With DFT-r2SCAN, we obtain for SrPt3Ga2 [P6/mmm, #191] a DOS within ~0.4 eV of EF of 0.277 states/eV per atom.
With DFT-r2SCAN, we obtain for ordered TiMnCoGa0.5Al0.5 [P-4m2, #115] (remark: doubtful) a DOS within ~0.4 eV of EF of 0.782 states/eV per atom, a spin polarization near the Fermi level of -33.69 % and a maximum local spin moment of 3.603 μ_B.
Calculations on La4CoBiSb [Amm2] with DFT-PBEsol yield a DOS within ~0.4 eV of EF of 0.705 states/eV per atom, a polycrystalline shear modulus in the Voigt-Reuss-Hill approximation of 23.52 GPa, a polycrystalline Young's modulus (Hill) of 61.35 GPa, an ω_max(Γ) of the simulation cell of 150.9 1/cm, an excess enthalpy over a mechanical mixture of Cmmm La4CoBi2 and Cmmm La4CoSb2 of 0.611 meV per atom and a ν_VRH of 0.304.
Calculations on the point defect Cu_Ir in Ru4Ir [R-3m, #166] (1/7 substitution) with DFT-HSE06 yield a DOS within ~0.4 eV of EF of 0.797 states/eV per atom.
Calculations on the neutral point defect Si_Au in BaAuIn2Si [I4mm, #107] (25-atom simulation cell) with rev-vdW-DF2 yield a DOS within ~0.4 eV of EF of 0.337 states/eV per atom.
With r2SCAN+D3(BJ), we obtain for ordered AgBr0.5Cl1.5 [Pm, #6] (remark: doubtful: a missing or small moment may come from starting with too little spin, or none) a DOS within ~0.4 eV of EF of 0.646 states/eV per atom.
Calculations on a potassium atom occupying a titanium lattice site in C54 TiSi2 [Fddd] (doped with 25% potassium) with DFT-HSE06 yield a DOS within ~0.4 eV of EF of 0.354 states/eV per atom.
Calculations on Y2PdGe2 [P4/mbm] with DFT-HSE06 yield a DOS within ~0.4 eV of EF of 0.473 states/eV per atom.